Formula, Space group, Case, Functional, Remark, Result
α-quartz silicon dioxide, -, "vacancy–H complex (V_Si–H_i), charge -2, spin 1/2, about C1 symmetry, nucleus: O with 2 Si at 1.60 to 1.81 Å, part of the defect, 2.49 Å from the atom with the most spin", HSE06, -, "Fermi contact hyperfine coupling a_iso of ¹⁷O -18.4 MHz; oxygen-17 anisotropic hyperfine constant b, defined by A∥ = a + 2b -5.23 MHz; quadrupolar coupling constant χ of oxygen-17 -6.56 MHz; ηQ 0.19; spin density integrated over the atom's Voronoi cell 0.028 electrons; Ns↑ − Ns↓ in the atom's PAW sphere 0.002 electrons"
o-hafnia, No. 29, "H–O complex (H_i–O_i), charge 0, spin 1/2, about C1 symmetry, nucleus: O with 1 O at 2.05 Å and 3 Hf at 2.09 to 2.22 Å, 2.05 Å from the atom with the most spin", r²SCAN on HSE06 geometries, this charge is never the stable one; the electron may be partly the host's own; in a test radical the isotropic part was over 25% off the all-electron value, "Fermi contact hyperfine coupling a_iso of ¹⁷O -82.4 MHz; oxygen-17 anisotropic hyperfine constant b, defined by A∥ = a + 2b -67.9 MHz"
monoclinic ZrO2, P21/c, "vacancy of O, charge +1, spin 1/2, on the O site with 3 Zr at a mean 2.09 Å, about C1 symmetry, nucleus: O with 3 Zr at 2.06 to 2.12 Å, 3.63 Å from the atom with the most spin", PBEsol on HSE06 geometries, -, "Fermi contact hyperfine coupling a_iso of ¹⁷O -6.77 MHz; oxygen-17 anisotropic hyperfine constant b, defined by A∥ = a + 2b -2.35 MHz; quadrupolar coupling constant χ of oxygen-17 0.78 MHz; spin density integrated over the atom's Voronoi cell 0.039 electrons"
InGaZnO4, P2/m, "Al on Ga's site next to interstitial O, Ga and Zn ordered in rows, charge +1, spin 1/2, about Cs symmetry, nucleus: O with 1 Zn at 2.00 Å and 3 In at 2.15 to 2.18 Å, 3.77 Å from the atom with the most spin, mean of 2 alike", PBEsol on HSE06 geometries, -, "Fermi contact hyperfine coupling a_iso of ¹⁷O -3.75 MHz; oxygen-17 anisotropic hyperfine constant b, defined by A∥ = a + 2b -7.87 MHz; quadrupolar coupling constant χ of oxygen-17 0.67 MHz; spin density integrated over the atom's Voronoi cell 0.049 electrons"
alpha-aluminum oxide, -, "Si–vacancy complex (Si_Al–V_O), charge 0, spin 1/2, about C1 symmetry, nucleus: O with 3 Al at 1.81 to 1.90 Å, 2.2 Å from the atom with the most spin", HSE06, this charge is never the stable one, "Fermi contact hyperfine coupling a_iso of ¹⁷O -47.2 MHz; oxygen-17 anisotropic hyperfine constant b, defined by A∥ = a + 2b -6.83 MHz; quadrupolar coupling constant χ of oxygen-17 2.11 MHz; ηQ 0.51; spin density integrated over the atom's Voronoi cell 0.044 electrons; Ns↑ − Ns↓ in the atom's PAW sphere 0.005 electrons"
HZO, No. 7, "Al dopant on a Zr site (Al_Zr), polar orthorhombic phase, Hf and Zr in alternate (001) planes, charge +1, spin 1, about C1 symmetry, nucleus: O with 1 Al at 1.95 Å, 1 Zr at 2.05 Å and 1 Hf at 2.19 Å, 2.4 Å from the atom with the most spin", DD-PBE0 on HSE06 geometries, "a lower, rearranged state exists", "Fermi contact hyperfine coupling a_iso of ¹⁷O -15.7 MHz; oxygen-17 anisotropic hyperfine constant b, defined by A∥ = a + 2b -10.7 MHz; quadrupolar coupling constant χ of oxygen-17 -1.90 MHz; spin density integrated over the atom's Voronoi cell 0.170 electrons"
zinc(II) oxide, -, "N dopant on an O site (N_O), charge +2, spin 1/2, about Cs symmetry, nucleus: O with 4 Zn at 1.96 to 1.99 Å, 3.28 Å from the atom with the most spin, mean of 2 alike", PBEsol on HSE06 geometries, this charge is never the stable one, "Fermi contact hyperfine coupling a_iso of ¹⁷O -9.77 MHz; oxygen-17 anisotropic hyperfine constant b, defined by A∥ = a + 2b -3.75 MHz; quadrupolar coupling constant χ of oxygen-17 -0.70 MHz; spin density integrated over the atom's Voronoi cell 0.024 electrons"
β-gallium(III) oxide, -, "C dopant on an O site (C_O), charge +1, spin 1/2, on the O site with 3 Ga at a mean 1.87 Å, about Cs symmetry, nucleus: O with 1 C at 1.45 Å and 2 Ga at 1.99 to 2.00 Å, 1.45 Å from the atom with the most spin", HSE06, this charge is never the stable one, "Fermi contact hyperfine coupling a_iso of ¹⁷O -6.16 MHz; oxygen-17 anisotropic hyperfine constant b, defined by A∥ = a + 2b -11.8 MHz; quadrupolar coupling constant χ of oxygen-17 -7.40 MHz; ηQ 0.01; spin density integrated over the atom's Voronoi cell 0.063 electrons; Ns↑ − Ns↓ in the atom's PAW sphere 0.001 electrons"
bixbyite indium(III) oxide, No. 206, "vacancy on the In sublattice (V_In), charge -2, spin 1/2, on the In site with 6 O at a mean 2.19 Å, about C1 symmetry, nucleus: O with 3 In at 2.09 to 2.15 Å, 3.04 Å from the atom with the most spin", DD-PBE0 on HSE06 geometries, this charge is never the stable one, "Fermi contact hyperfine coupling a_iso of ¹⁷O -10.0 MHz; oxygen-17 anisotropic hyperfine constant b, defined by A∥ = a + 2b -7.86 MHz; quadrupolar coupling constant χ of oxygen-17 2.87 MHz; spin density integrated over the atom's Voronoi cell 0.045 electrons"
4H-silicon carbide, No. 186, "N–O complex (N_C–O_C), 4H polytype, charge 0, spin 1/2, on the hexagonal site of C and the quasi-cubic site of C, about Cs symmetry, nucleus: O with 2 Si at 1.66 Å, part of the defect, 2.4 Å from the atom with the most spin", PBEsol on HSE06 geometries, this charge is never the stable one, "Fermi contact hyperfine coupling a_iso of ¹⁷O -51.8 MHz; oxygen-17 anisotropic hyperfine constant b, defined by A∥ = a + 2b -10.9 MHz; quadrupolar coupling constant χ of oxygen-17 -4.96 MHz; spin density integrated over the atom's Voronoi cell 0.081 electrons"